Calculations on Zr2RuNiBi2 in I-42d with HSE06 yield a ΔH_f of -0.64 eV/atom.
Calculations on Sn2Se3 in C2/c with PET-OMat-S (machine-learned potential) yield a ΔH_f of -0.28 eV/atom.
Calculations on LiYBr4 in P2/m with r2SCAN+D3(BJ) yield a ΔH_f of -2.20 eV/atom.
Calculations on triclinic Ta₂P₂SO in P1̄ with BEEF-vdW (remark: doubtful: it includes the strain energy of another functional's geometry) yield a ΔH_f of -0.98 eV/atom.